Calculations on monoclinic Nb₂V₂CN₃ in Pm, #6 with r2SCAN+rVV10 yield an electronic density of states near the Fermi level (within about 0.2 eV) of 0.492 states/eV per atom.

Calculations on orthorhombic calcium aluminum silicide (Ca₂AlSi) in Amm2, #38 (fixed Ca₂GaSi cell) with r2SCAN-L yield an electronic density of states near the Fermi level (within about 0.2 eV) of 0.320 states/eV per atom and a Fermi velocity averaged over the Fermi surface of 4.134 10⁵ m/s.

Calculations on WC-type MoC (under biaxial strain of -1% in the (0001) plane) with WC+SOC yield an electronic density of states near the Fermi level (within about 0.2 eV) of 0.211 states/eV per atom and a Fermi velocity averaged over the Fermi surface of 5.595 10⁵ m/s.

Calculations on SrRu2GeAs in I4mm with GGA-PBEsol yield an electronic density of states near the Fermi level (within about 0.2 eV) of 0.508 states/eV per atom, a polycrystalline shear modulus in the Voigt-Reuss-Hill approximation of 62.61 GPa, a polycrystalline Young's modulus (Hill) of 154.9 GPa, a stiffness matrix element C11 of 206.1 GPa, a stiffness matrix element C12 of 79.76 GPa and a stiffness matrix element C13 of 58.25 GPa.

Calculations on orthorhombic niobium carbide (Nb₃C) in Cmcm, #63 with vdW-DF-cx yield an electronic density of states near the Fermi level (within about 0.2 eV) of 0.483 states/eV per atom.

With r2SCAN meta-GGA, we obtain for Rb2TaCl6 in Fm-3m an electronic density of states near the Fermi level (within about 0.2 eV) of 1.094 states/eV per atom.

Calculations on rhombohedral Pt₃Cu₂ intermetallic in R3̄m, #166 (at 16 GPa) with AM05 yield an electronic density of states near the Fermi level (within about 0.2 eV) of 0.774 states/eV per atom.

Calculations on trigonal B₃GaAs₄ in P3m1, #156 (fixed B₃GaP₄ cell) with DFT-LDA yield an electronic density of states near the Fermi level (within about 0.2 eV) of 0.129 states/eV per atom.

Calculations on monoclinic RhPt₅ intermetallic in C2/m, #12 (+2.4% [100] uniaxial strain) with r2SCAN meta-GGA yield an electronic density of states near the Fermi level (within about 0.2 eV) of 1.802 states/eV per atom, an E(ε) − E(0) of 4.791 meV/atom and a stress along the uniaxial loading direction (positive for tension) of 4.164 GPa.

With HSE06 hybrid DFT, we obtain for trigonal rhodium silver antimonide (Rh₃Ag₂Sb) in P3̄m1, #164 (under biaxial strain of -2.4% in the (0001) plane) an electronic density of states near the Fermi level (within about 0.2 eV) of 0.504 states/eV per atom, an E(ε) − E(0) of 20.44 meV/atom and a direction-averaged in-plane stress σ_ip (positive for tension) of -9.128 GPa.

With HSE12, we obtain for anti-NiAs-type NbN (-1.6% [0001] uniaxial strain) an electronic density of states near the Fermi level (within about 0.2 eV) of 0.115 states/eV per atom, an E(ε) − E(0) of 5.755 meV/atom and a stress along the uniaxial loading direction (positive for tension) of -11.01 GPa.

Calculations on tetragonal copper tin phosphide (CuSnP₂) in I4̄2d, #122 with r2SCAN meta-GGA yield an electronic density of states near the Fermi level (within about 0.2 eV) of 0.494 states/eV per atom.